Computed values

Task: estimate the PBEsol result for the (100) surface of Ag4 Pd5 in No. 139 (4.2 Å film).
Answer: workfunction 4.61 eV

Task: estimate the rMS-RPBEl result for the (0001) surface of Co2 Ga1 Ge2 in No. 164 (14.1 Å film).
Answer: workfunction 4.63 eV

Task: estimate the HSE12s result for a (001) film of YS (about 11 Å thick) (remark: doubtful: this k-mesh is coarse for a metal).
Answer: workfunction 2.06 eV

Q: What does HSE06 give for a (001)-cut slab of Ag4 Au3 (about 12 Å thick, with Pd for the outermost Ag) (remark: doubtful)?
A: The workfunction is 4.76 eV.